Computed values

- Hf$_2$ZnH$_2$ (space group I4/mmm): linear response in PBEsol total EPC strength 0.32
- Ba$_2$RhH$_4$ (space group I4/mmm): linear response in PBEsol total EPC strength 0.24
- LiSr2PdH6 (space group P4/mmm): linear response in PBEsol total EPC strength 0.46
- Ti2SiC (space group P63/mmc): linear response in PBEsol total EPC strength 0.30
- Sc$_2$GeB$_2$ (space group Cmmm): linear response in PBEsol total EPC strength 0.40
- Li$_2$HgIn (space group Fm$\bar{3}$m): linear response in PBEsol total EPC strength 0.63
- LaTh$_3$C$_3$N (space group Pm$\bar{3}$m): linear response in PBEsol total EPC strength 0.57
- Hf$_2$TlC (space group P6$_3$/mmc): linear response in PBEsol total EPC strength 0.16
- TaNb$_2$Ge (space group P4$_2$/mmc): linear response in r2SCAN total EPC strength 1.47
- CaPdH$_2$ (space group P4/mmm): linear response in PBEsol total EPC strength 0.36
- Ti$_2$CH (space group P3m1): linear response in PBEsol total EPC strength 0.35
- ThGeH (space group Cmcm): linear response in PBEsol total EPC strength 0.52
- Ti$_6$In$_2$H (space group P$\bar{3}$m1): linear response in r2SCAN total EPC strength 0.57
- B19 MoPt: linear response in PBEsol total EPC strength 0.51
- palladium diselenide (PdSe$_2$) (space group Pnnm): linear response in PBEsol total EPC strength 0.84
- PdAu$_2$ (space group Immm): linear response in PBEsol total EPC strength 0.08
- φ-AgIn$_2$: linear response in PBEsol total EPC strength 0.61
- SrYTl2 (space group Fm-3m): linear response in PBEsol total EPC strength 0.51
- Na$_2$PtH$_5$ (space group P4/mmm): linear response in r2SCAN total EPC strength 0.23
- Li$_8$Sb$_3$ (space group Immm): linear response in PBEsol total EPC strength 0.32
- AgAu (space group P$\bar{6}$m2): linear response in PBEsol total EPC strength 0.19
- hexagonal Laves phase CaMg$_2$: linear response in PBEsol total EPC strength 0.20
- Nb$_2$B$_2$C (space group R$\bar{3}$m): linear response in PBEsol total EPC strength 0.74
- KSrPd2H4 (space group P4/mmm): linear response in PBEsol total EPC strength 0.30
- ZrTiAs (space group I4/mmm): linear response in r2SCAN total EPC strength 0.21
- KBaCu$_2$P$_2$ (space group P$\bar{3}$m1): linear response in PBEsol total EPC strength 0.22
- CaCuH$_3$ (space group Pm$\bar{3}$m): linear response in r2SCAN total EPC strength 0.24
- SrTl2 (space group P63/mmc): linear response in r2SCAN total EPC strength 0.25
- LaThBe4C4 (space group P4/mmm): linear response in PBEsol total EPC strength 0.63
- Ta3Sn (space group Pm-3n): linear response in r2SCAN total EPC strength 2.07
- YBeBr (space group P$\bar{3}$m1): linear response in PBEsol total EPC strength 0.63
- BaAlGe (space group P6$_3$/mmc): linear response in PBEsol total EPC strength 1.17